Computed values

HSE run on trigonal TaMo4CN4 [P3m1], neutral Vac_Mo (site 4 of 4), 40-atom supercell finished: D(E) averaged from about 0.4 eV below to about 0.4 eV above E_F = 0.314 states/eV per atom
r²SCAN run on orthorhombic Ba2HgSbBi [Cmc21] finished: a = 4.984 angstrom, lattice parameter b = 18.75 angstrom, unit-cell edge length c = 8.388 angstrom
r²SCAN run on hexagonal Y3AgAl3Ge2 [P-62m], (10-10) slab, 6.0 Å thick film finished: workfunction = 2.96 eV
HISS run on tetragonal potassium tetrahydroborate [P42/nmc], (001) slab, 9.8 Å thick film finished: ionization potential = 8.11 eV
GGA-PBEsol run on A15 Ta3Sn, Mg_Ta, 1 out of 24 finished: D(E) averaged from about 0.4 eV below to about 0.4 eV above E_F = 0.848 states/eV per atom
GGA-PBEsol run on triclinic Hg5Zn3Te8 [P1], Al_Zn (site 2 of 3), 1 out of 6 finished: energy of substitution = 0.53 eV
r2SCAN+SOC run on orthorhombic IrCuIn4 [Fmmm], neutral Vac_In, 24-atom supercell finished: D(E) averaged from about 0.4 eV below to about 0.4 eV above E_F = 0.430 states/eV per atom
HSE run on trigonal Zr2TiNb3N6 [P3m1], S_N (site 3 of 6), 1 out of 24 (remark: doubtful: it includes the strain energy of another functional's geometry) finished: energy of substitution = 2.94 eV
mBEEF run on Zr2Nb2Pd [I4/mmm], neutral Zr-on-Pd antisite, 25-atom cell, from the pure elements (remark: doubtful: it includes the strain energy of another functional's geometry) finished: ΔE_f = 2.51 eV
HISS run on Ta2NbW6Al3 [Immm] (remark: doubtful: it relaxed to a cell whose proportions differ from the given one's by over 8%) finished: atomic volume = 16.2 Å3/atom
GGA-PBEsol run on orthorhombic La2PtCuGe4 [Amm2] finished: K_0 = 100 GPa
HSE run on Ag2AlGaSe4 [Pc] finished: formation energy per atom = -0.67 eV per atom